Simulation summary

* rutile tin(IV) oxide, Mn_Sn, neutral defect with 3 unpaired electrons: r2SCAN on-site force constant of Mn along the softest direction 19.7 eV/Å², Mn self-force constant in the principal direction of intermediate stiffness 21.3 eV/Å², on-site force constant of Mn along the stiffest direction 28.2 eV/Å²